With GGA-PBEsol, we obtain for ScPt2Cd in No. 119 (remark: without LO-TO splitting) a highest phonon wavenumber at q = 0 (without LO–TO splitting) of 243 cm⁻¹.
Calculations on NbNi6Ge in No. 187 with GGA-PBEsol (remark: without LO-TO splitting) yield a highest phonon wavenumber at q = 0 (without LO–TO splitting) of 289 cm⁻¹.
With r²SCAN, we obtain for Si7C in No. 38 (on the lattice of Ge7C) (remark: without LO-TO splitting) a highest phonon wavenumber at q = 0 (without LO–TO splitting) of 547 cm⁻¹.
Calculations on MgMnNi4Au2N2 in No. 139 (-3% biaxial strain in the (100) plane, other dimensions held) with r²SCAN (remark: not the ground state; without LO-TO splitting) yield a highest phonon wavenumber at q = 0 (without LO–TO splitting) of 723 cm⁻¹.
Calculations on NbTiGe in I4/mmm (on the lattice of HfTiGe) with GGA-PBEsol (remark: without LO-TO splitting) yield a highest phonon wavenumber at q = 0 (without LO–TO splitting) of 341 cm⁻¹.
Calculations on BeCd4SSe4 in R3m with PET-OMat-S (machine-learned potential) (remark: without LO-TO splitting) yield a highest phonon wavenumber at q = 0 (without LO–TO splitting) of 512 cm⁻¹.
With PET-MAD-S 1.6 (machine-learned potential), we obtain for PtCu2Zn3 in No. 123 (on the lattice of PtAu2Zn3) (remark: without LO-TO splitting) a highest phonon wavenumber at q = 0 (without LO–TO splitting) of 157 cm⁻¹.
Calculations on MoNi2 in No. 227 (on the lattice of NbNi2) with HSE (remark: doubtful; without LO-TO splitting) yield a highest phonon wavenumber at q = 0 (without LO–TO splitting) of 418 cm⁻¹.
With r²SCAN, we obtain for La3ScO in No. 221 (remark: without LO-TO splitting) a highest phonon wavenumber at q = 0 (without LO–TO splitting) of 293 cm⁻¹.
Calculations on ordered In0.5Ga0.5P0.25Sb0.75 in No. 156 (on the lattice of In2Ga2AsSb3) with r²SCAN (remark: without LO-TO splitting) yield a highest phonon wavenumber at q = 0 (without LO–TO splitting) of 303 cm⁻¹.
With r²SCAN, we obtain for Sr2MgSe3 in No. 164 (remark: without LO-TO splitting) a highest phonon wavenumber at q = 0 (without LO–TO splitting) of 260 cm⁻¹.
Calculations on Zn3InO4 in No. 121 with SevenNet-0 (machine-learned potential) (remark: without LO-TO splitting) yield a highest phonon wavenumber at q = 0 (without LO–TO splitting) of 436 cm⁻¹.